First-principles data

Q: What does rev-vdW-DF2//r²SCAN+rVV10 give for AlMe3 adsorbed on bare Si(111), with adatoms and rest atoms (2×2) (coverage 0.65 per nm², intact) (remark: the same calculation in r2SCAN+rVV10 missed its lab check; counts from the monomer, though the vapour can be largely dimers; at best metastable, as a reacted form is lower in r2SCAN+rVV10)?
A: The adsorption energy, negative when adsorption is favourable is -1.06 eV.

Task: estimate the r²SCAN+rVV10 result for PH₃ on hydroxylated monoclinic HfO₂(-111) with 2.3 terminal and 2.3 bridging OH per nm² (coverage 0.76 per nm², intact) (remark: not checked against measurements).
Answer: adsorption energy, negative when adsorption is favourable -0.78 eV

Q: What does optB88-vdW//rev-vdW-DF2 give for RuF3/Ru(0001) (remark: the same calculation in rev-vdW-DF2 missed its lab check; some starts fell apart, so it may be short-lived)?
A: The surface binding energy of the adsorbate, Eb (negative if bound) is -4.53 eV and the energy of formation from Ru(s), HF(g) and H₂(g) is -0.42 eV.

Q: What does ωB97M-V//r²SCAN+rVV10 give for Nb(NMe2)5 adsorbed on hydroxylated α-Al2O3(0001), with 15.3 bridging OH per nm² (coverage 0.73 per nm², intact) (remark: not checked against measurements)?
A: The adsorption energy, negative when adsorption is favourable is -0.98 eV.

Q: What does optB88-vdW//rev-vdW-DF2 give for H2O adsorbed on Al/Ir-terminated IrAl(110) (remark: the same calculation in rev-vdW-DF2 missed its lab check)?
A: The surface binding energy of the adsorbate, Eb (negative if bound) is -0.62 eV.

Q: What does rev-vdW-DF2//r²SCAN+rVV10 give for atomic N adsorbed on hydroxylated anatase TiO2(001), with 4.7 terminal OH per nm² (coverage 0.78 per nm²) (remark: not checked against measurements; the real surface's reconstruction is left out; at best metastable, as a reacted form is lower in r2SCAN+rVV10; a bond of the surface opens)?
A: The adsorption energy, negative when adsorption is favourable is -1.80 eV and the adsorption energy relative to ½ N₂ is 3.36 eV.

Task: estimate the RPBE-D3//r²SCAN+rVV10 result for Ta(NMe2)5 adsorbed on amorphous SiO2 with 4.1 OH per nm² (coverage 0.69 per nm², intact) (remark: the same calculation in r2SCAN+rVV10 missed its lab check; one small patch, and a learned potential made the glass; the surface is metastable, as it has a lower form; at best metastable, as a reacted form is lower in r2SCAN+rVV10).
Answer: adsorption energy, negative when adsorption is favourable -1.16 eV

Task: estimate the rev-vdW-DF2 result for atomic I adsorbed on Al/Rh-terminated RhAl(110) (remark: this method missed its lab check).
Answer: surface binding energy of the adsorbate, Eb (negative if bound) -3.13 eV and ΔEf [HI(g)/H₂(g) reference] -2.00 eV